iron(III) oxide [C2/m, No. 12] by GGA-PBE => formation energy -1.27 eV/atom; vs experiment: Fe2O3 (α, R-3c): formation enthalpy -824.2 kJ/mol (298 K)
HfO6Sr2Ti [P4/mbm, No. 127] by r²SCAN => formation energy -3.54 eV/atom